Relaxed structures from a DFT study of a Ga vacancy near the interface of SiO2 on GaN(1-100)

They can include metastable forms and reference structures, such as a clean host or a free molecule. Learned potentials proposed many of the starting structures, and made any amorphous part.

A periodic cell (Ga159H8N160O140Si70, charge +2, net moment 1 μB), relaxed in HSE06:
537
Lattice="12.7344 10.3688 0 -12.7344 10.3688 0 -0.7418 0.9081 25.2844" pbc="T T T"
N -1.859 14.95 0.307
N -1.848 4.697 0.419
Ga -1.706 13 0.535
N 1.384 15.081 0.527
Ga -1.835 2.725 0.588
N 4.593 4.847 0.643
Ga -1.8 7.921 0.638
Ga 1.393 8.035 0.583
N -1.879 9.884 0.609
N 1.456 10.04 0.564
N -11.254 10.078 0.614
N 4.528 15.213 0.648
Ga -0.254 16.076 0.621
Ga 1.45 18.495 0.614
Ga 1.42 2.806 0.697
N -5.042 4.617 0.713
N 1.407 4.757 0.675
Ga -4.996 8.017 0.697
Ga 7.73 8.031 0.693
N 10.843 9.907 0.663
Ga 1.219 13.087 0.68
N -4.972 14.99 0.683
Ga -1.812 18.357 0.67
Ga -8.172 8.063 0.814
Ga 4.55 8.063 0.804
N -8.098 10.021 0.835
N 4.594 10.024 0.831
Ga -8.105 13.261 0.817
Ga 4.517 13.259 0.813
N -5.014 9.994 0.904
N 7.684 9.998 0.912
Ga -4.929 13.073 0.931
Ga 7.693 13.078 0.961
Ga -0.217 10.626 1.402
Ga -0.207 0.256 1.51
Ga -3.404 5.366 1.542
Ga -0.253 5.419 1.462
Ga -3.345 15.715 1.526
N -0.165 17.756 1.548
N -0.221 2.197 1.575
Ga 6.196 5.433 1.646
Ga 2.978 5.491 1.6
N -3.388 7.324 1.626
N -0.181 7.378 1.571
Ga 2.914 15.856 1.584
N -3.368 17.665 1.598
Ga -6.586 5.429 1.656
N -6.575 7.374 1.694
N 2.917 7.441 1.673
N 6.168 7.379 1.683
Ga -3.36 10.572 1.706
Ga 9.328 10.595 1.734
Ga -9.724 10.672 1.707
Ga 2.952 10.655 1.68
N -3.206 12.519 1.715
N 9.384 12.532 1.721
N -9.724 12.616 1.69
N 2.843 12.61 1.687
N 2.916 17.794 1.682
Ga -6.562 10.647 1.834
Ga 6.123 10.647 1.836
N -6.553 12.589 1.828
N 6.049 12.587 1.838
N -0.226 4.798 3.345
N -0.204 10.012 3.291
Ga -0.22 2.834 3.417
N -3.388 4.784 3.417
N 2.982 4.824 3.437
Ga -0.198 8.007 3.393
N -3.337 15.145 3.406
N 2.937 15.187 3.432
Ga -0.187 18.335 3.414
N -0.199 20.307 3.369
Ga -3.374 2.83 3.518
Ga 2.991 2.866 3.509
Ga 9.373 7.949 3.46
Ga -6.569 8.012 3.528
Ga -3.37 7.988 3.464
Ga 2.934 8.048 3.501
Ga 6.163 8.011 3.522
N 9.354 9.911 3.523
N -9.758 9.975 3.505
N -3.329 9.977 3.526
N 2.916 10.036 3.504
Ga -3.232 13.219 3.486
Ga 2.861 13.259 3.479
N -6.552 15.178 3.488
N 6.136 15.176 3.499
Ga 2.939 18.382 3.515
N -6.556 9.967 3.609
N 6.127 9.964 3.609
Ga -6.521 13.229 3.604
Ga 6.097 13.229 3.612
N -0.203 14.653 3.82
N -0.203 13.318 4.015
Ga -1.786 5.43 4.341
Ga 1.356 5.441 4.336
N -1.777 2.178 4.397
N 1.369 2.207 4.368
Ga -4.968 5.431 4.388
Ga 4.561 5.454 4.395
N -8.193 7.393 4.426
N -4.959 7.383 4.413
N -1.764 7.392 4.376
N 1.35 7.405 4.402
N 4.539 7.406 4.411
N 7.779 7.368 4.406
Ga -11.375 10.618 4.37
Ga -1.695 10.608 4.358
Ga 1.283 10.637 4.355
Ga 7.762 10.598 4.449
Ga 10.968 10.587 4.375
N -8.149 12.581 4.443
N -4.832 12.577 4.43
N 4.426 12.593 4.447
N 7.742 12.561 4.431
N -1.452 12.684 4.44
N 1.052 12.696 4.43
Ga -1.795 15.714 4.43
Ga 1.387 15.729 4.448
Ga -4.948 15.795 4.391
Ga 4.544 15.82 4.408
N -1.744 17.662 4.372
N 1.344 17.68 4.413
Ga -8.175 10.622 4.458
Ga -4.928 10.611 4.452
Ga 4.512 10.631 4.458
Ga -1.791 2.834 6.228
Ga 1.368 2.842 6.212
N -4.969 4.794 6.224
N -1.792 4.795 6.187
N 1.367 4.803 6.181
N 4.566 4.806 6.227
Ga -1.77 8.026 6.225
Ga 1.369 8.036 6.244
N 10.956 9.949 6.208
N -11.36 9.964 6.202
N -1.762 10.005 6.196
N 1.354 10.013 6.19
N -4.959 15.164 6.228
N 4.556 15.175 6.241
Ga -1.768 18.365 6.232
Ga -8.18 8.028 6.273
Ga -4.968 8.018 6.258
Ga 4.548 8.026 6.262
Ga 7.763 8.017 6.254
N -8.177 9.977 6.269
N -4.959 9.974 6.267
N 4.538 9.979 6.265
N 7.758 9.967 6.266
Ga -8.166 13.219 6.266
Ga -4.94 13.214 6.268
Ga 4.536 13.225 6.277
Ga 7.763 13.207 6.262
N -1.805 15.167 6.285
N 1.387 15.17 6.294
Ga 1.373 18.379 6.258
Ga -1.765 13.238 6.357
Ga 1.344 13.241 6.353
N -0.211 2.191 7.14
Ga -3.371 5.429 7.147
Ga -0.213 5.438 7.141
Ga 2.954 5.442 7.13
N -3.356 7.388 7.145
Ga 9.367 10.605 7.149
N -9.773 12.57 7.129
N -6.548 12.574 7.144
N 6.15 12.573 7.145
Ga -6.568 15.803 7.148
Ga -6.561 5.434 7.153
N -6.577 7.385 7.161
N -0.196 7.399 7.194
N 2.95 7.401 7.187
N 6.152 7.385 7.153
Ga -9.78 10.613 7.158
Ga -6.572 10.614 7.159
Ga -3.362 10.606 7.159
Ga -0.203 10.613 7.186
Ga 2.947 10.609 7.166
Ga 6.149 10.613 7.157
N -3.36 12.564 7.185
N -0.213 12.567 7.238
N 2.945 12.566 7.157
N 9.356 12.564 7.164
Ga -3.397 15.808 7.198
Ga -0.212 15.818 7.213
Ga 2.984 15.822 7.193
N -3.366 17.752 7.151
N -0.195 17.756 7.213
N 2.961 17.766 7.205
Ga -0.202 20.971 7.152
Ga -0.22 2.839 8.971
N -3.377 4.789 8.983
N -0.218 4.799 8.976
N 2.958 4.801 8.957
Ga -6.585 8.02 9.008
Ga -3.356 8.017 8.988
Ga 6.145 8.019 9.001
N -9.774 9.978 8.984
N -6.582 9.971 8.975
N -3.369 9.976 8.982
N -0.201 9.966 8.999
N 2.953 9.973 8.986
N 6.146 9.97 8.972
N 9.358 9.979 8.978
Ga -9.769 13.21 8.959
Ga -6.562 13.213 8.986
Ga -3.389 13.206 9.048
Ga 2.969 13.208 9
Ga 6.167 13.213 8.988
Ga 9.346 13.206 9.011
N -6.56 15.166 8.981
N -3.383 15.155 9.02
N -0.216 15.167 9.034
N 2.967 15.164 9.003
N 6.173 15.166 8.986
Ga -3.36 18.395 8.991
N -0.201 20.341 8.983
Ga -0.176 8.016 9.063
Ga 2.957 8.026 9.057
Ga -0.221 13.214 9.06
Ga -0.175 18.397 9.073
Ga 2.962 18.405 9.069
N 1.373 2.184 9.848
N -1.797 2.206 9.927
Ga -4.96 5.408 9.932
Ga -1.801 5.413 9.947
Ga 4.559 5.442 9.869
Ga 1.373 5.456 9.902
N -4.963 7.362 9.853
N -1.777 7.369 9.948
N 7.767 7.363 9.851
Ga -11.351 10.588 9.935
Ga -8.178 10.598 9.904
Ga -4.991 10.623 9.874
Ga -1.786 10.608 9.925
Ga 4.554 10.592 9.908
Ga 7.74 10.627 9.867
Ga 10.949 10.615 9.905
N 1.382 12.547 9.887
N -8.163 12.559 9.852
N -4.993 12.58 9.948
N 4.574 12.554 9.868
N 7.743 12.583 9.936
Ga -4.973 15.78 9.947
Ga 1.382 15.832 9.94
Ga 4.574 15.814 9.896
N -8.177 7.395 9.979
N 4.553 7.393 9.968
Ga 1.384 10.579 9.952
N -1.806 12.569 9.969
Ga -1.808 15.789 9.98
N -1.781 17.742 9.95
N 1.404 7.401 10.074
N 1.407 17.775 10.082
Ga 1.378 2.872 11.631
Ga -4.958 8.033 11.645
Ga 7.774 8.037 11.642
N 1.362 4.834 11.707
N 4.563 4.803 11.667
N -8.199 9.96 11.718
N -5.008 9.978 11.667
N -1.783 9.951 11.73
N 4.535 9.957 11.721
N 7.725 9.981 11.661
N 10.951 9.957 11.715
Ga -8.179 13.215 11.659
Ga 1.388 13.241 11.668
Ga 4.563 13.213 11.676
N 1.369 15.203 11.739
N 4.57 15.17 11.688
Ga -1.789 2.85 11.771
N -4.945 4.776 11.785
N -1.826 4.797 11.794
Ga -1.773 8.002 11.778
Ga 4.577 8.022 11.843
N -11.346 9.936 11.754
N 1.389 9.93 11.766
Ga -5.023 13.202 11.819
Ga -1.795 13.218 11.811
Ga 7.718 13.203 11.806
N -4.951 15.144 11.796
N -1.827 15.166 11.82
Ga -1.775 18.379 11.777
Ga -8.154 8.026 11.852
Ga 1.416 8.01 12.023
Ga 1.417 18.387 12.027
N -9.783 12.597 12.507
N 2.963 12.592 12.53
N -0.161 2.149 12.604
Ga 2.985 5.41 12.646
N -6.48 7.331 12.605
N 6.252 7.331 12.599
N -3.412 7.419 12.643
Ga -3.408 10.579 12.597
Ga 9.328 10.584 12.585
N -3.403 12.513 12.65
N -0.158 12.515 12.624
N 9.342 12.516 12.627
N -3.414 17.791 12.642
Ga -0.211 5.367 12.745
Ga -6.598 10.545 12.661
Ga -0.199 10.544 12.704
Ga 6.139 10.543 12.661
Ga -9.769 10.618 12.713
Ga 2.968 10.611 12.723
N -6.645 12.507 12.715
N 6.102 12.505 12.721
Ga -6.591 15.745 12.652
Ga 6.157 15.744 12.658
Ga 2.995 15.779 12.673
Ga -0.2 20.919 12.688
Ga -3.392 5.438 12.805
Ga -0.21 15.74 12.767
Ga -3.399 15.811 12.814
N -0.239 7.32 12.905
N -0.24 17.695 12.903
N 3.104 7.365 13.097
N 3.105 17.738 13.107
H -3.386 12.781 13.633
H 9.367 12.79 13.609
O 2.883 4.446 14.142
Si 0.041 2.76 14.239
O -0.193 4.337 14.242
Si 6.375 7.961 14.247
O -6.639 9.532 14.177
O 6.097 9.53 14.176
O -3.572 9.767 14.187
O 9.161 9.774 14.177
H -9.838 10.275 14.194
H 2.894 10.268 14.203
Si -9.841 13.232 14.152
Si 2.909 13.224 14.175
O -6.75 14.77 14.173
O 2.9 14.808 14.166
O 6.002 14.768 14.179
Si -3.518 18.551 14.249
Si -6.358 7.964 14.252
Si -3.516 8.175 14.252
O -0.225 9.606 14.269
Si 0.048 13.13 14.257
Si -6.984 13.202 14.323
Si 5.771 13.2 14.332
O -0.175 14.709 14.261
O -0.228 19.984 14.257
Si -0.584 8.07 14.515
Si -0.585 18.45 14.508
O -3.31 5.026 14.578
O -3.294 15.379 14.579
O 1.511 2.301 14.773
O -8.467 12.717 14.805
O 1.518 12.665 14.787
O 4.289 12.713 14.822
O -7.521 7.076 14.937
O 5.215 7.067 14.929
Si 3.639 7.473 14.884
O -4.904 7.599 14.884
O 7.831 7.599 14.879
O -2.129 7.745 14.929
Si 3.639 17.848 14.893
O -2.129 18.123 14.926
O -1.064 1.916 15.052
O -1.084 12.303 15.053
O -6.081 12.514 15.433
O 6.686 12.521 15.44
O -9.043 8.91 15.691
O 3.701 8.905 15.68
O 0.165 17.758 15.747
O 2.856 6.442 15.841
O 0.159 7.379 15.76
O 2.858 16.812 15.848
Si -3.402 4.702 16.148
Si -3.397 15.071 16.151
O -4.847 14.487 16.516
O 7.873 14.517 16.535
Si -1.388 2.287 16.586
O -2.401 3.505 16.553
Si -1.377 12.67 16.595
O -2.359 13.918 16.602
Si -5.479 13.054 16.825
Si 7.248 13.08 16.843
O -4.504 11.826 17.124
O -3.102 5.856 17.233
O 8.208 11.856 17.2
O -3.16 16.265 17.209
O -0.022 2.747 17.297
Si -8.846 9.156 17.297
Si 3.901 9.155 17.286
O 0.022 13.088 17.266
Si 0.094 7.58 17.379
O -1.968 11.397 17.386
O 10.752 11.387 17.38
Si 0.093 17.95 17.366
Si 2.785 6.411 17.473
Si 2.778 16.777 17.478
O 0.396 9.155 17.585
O 2.795 10.283 17.642
O 0.396 19.522 17.585
O -9.947 10.286 17.66
O 1.246 6.583 17.929
O 1.233 16.947 17.924
O -9.122 7.704 17.975
O 3.633 7.701 17.962
O -7.46 9.619 18.017
O 5.285 9.625 18.008
O -6.436 13.303 18.084
O 6.254 13.339 18.071
O 3.414 5.094 18.161
O -1.255 7.281 18.193
Si -3.384 11.42 18.166
Si 9.362 11.447 18.203
O 3.403 15.462 18.171
O -1.266 17.651 18.161
Si -11.304 9.985 18.485
Si 1.442 9.981 18.477
Si -2.621 6.529 18.61
Si -2.635 16.913 18.58
Si 0.416 2.505 18.829
O -3.704 9.997 18.773
O 9.062 10.027 18.829
Si 0.426 12.865 18.81
O 1.639 3.458 19.115
O -3.816 7.491 19.108
O -11.94 11.331 19.054
O 0.82 11.33 19.06
O 1.622 13.838 19.136
O -3.794 17.884 19.139
Si 3.093 4.025 19.342
O -3.336 12.569 19.306
O 9.451 12.595 19.339
O -8.589 13.184 19.392
O 4.127 13.181 19.41
Si 3.082 14.396 19.355
Si -7.011 12.917 19.531
Si 5.713 12.938 19.527
Si -7.113 9.838 19.61
Si 5.63 9.857 19.6
O 1.846 9.005 19.675
O 1.821 19.39 19.699
O -0.765 2.91 19.834
Si -4.189 8.88 19.812
Si 8.557 8.901 19.843
O 6.031 11.399 19.845
O -0.799 13.279 19.757
O -2.318 5.602 19.929
O -6.713 11.379 19.861
O -2.319 15.937 19.862
O -5.797 8.978 20.043
O 6.946 8.998 20.047
Si -2.156 12.727 20.4
Si -2.142 2.397 20.469
O -8.425 9.546 20.539
O 4.321 9.559 20.527
O 6.366 13.803 20.741
O 3.111 4.678 20.813
Si -9.831 8.784 20.848
Si 2.924 8.778 20.83
O -6.368 13.772 20.76
O 3.103 15.05 20.825
O 3.312 7.235 20.929
O 3.272 17.606 20.943
O -1.856 11.256 20.955
O 10.846 11.306 21.088
O -4.598 15.691 21.086
O -4.595 5.348 21.156
O -3.306 9.06 21.178
O 9.421 9.074 21.228
Si -3.007 15.41 21.227
Si -2.996 5.091 21.314
O 5.464 5.81 21.252
O 5.449 16.202 21.251
O -2.683 13.842 21.441
O -2.677 3.514 21.494
Si 3.863 5.881 21.534
Si -6.053 15.149 21.528
Si 6.669 15.17 21.541
Si 3.851 16.259 21.541
O -0.666 8.966 21.751
Si -2.023 9.871 21.758
O -0.684 19.358 21.81
Si -2.044 20.261 21.83
O 2.069 9.158 22.139
O -10.68 9.174 22.164
O -2.437 16.11 22.62
O -2.417 5.767 22.706
Si 0.584 9.283 22.764
Si 0.58 19.676 22.806
O 3.483 5.789 23.12
O 0.305 10.87 23.089
O 3.451 16.167 23.126
O -12.438 10.885 23.156
O -5.956 15.075 23.161
O 6.695 15.058 23.169
O -2.217 10.359 23.284
O 10.479 10.289 23.392
O -4.53 11.013 23.804
O 8.201 11.075 23.836
O 2.626 11.263 23.827
O -7.297 11.091 23.9
O 5.414 11.093 23.904
O -10.1 11.291 23.857
O -4.469 17.084 23.928
O -4.48 6.615 23.98
Si -2.909 16.73 24.02
Si -2.872 6.457 24.101
O 5.633 6.823 24.141
O 0.552 8.434 24.136
O -7.128 6.813 24.16
Si -2.993 11.36 24.233
Si 1.094 11.66 24.217
Si -5.818 16.255 24.239
O 0.544 18.817 24.183
Si -5.851 5.855 24.26
Si 9.741 11.392 24.292
Si -11.63 11.692 24.265
O -2.63 12.921 24.291
O 0.783 13.222 24.341
O -2.612 2.574 24.364
O 0.797 2.881 24.372
Si 4.04 6.621 24.371
O -2.289 7.905 24.373
Si 4.015 16.994 24.378
O -9.274 8.105 24.541
O 3.479 8.098 24.53
H -5.722 8.735 24.467
H 7.042 8.762 24.462
Si -5.857 11.54 24.541
Si -8.693 11.686 24.51
Si 4.012 11.683 24.504
O -2.084 18.048 24.51
Si 6.847 11.56 24.554
O -8.624 13.277 24.564
O 4.024 13.275 24.567
O -5.711 13.11 24.663
O 6.919 13.129 24.681
H 0.946 16.1 24.838
H 0.697 5.99 24.991
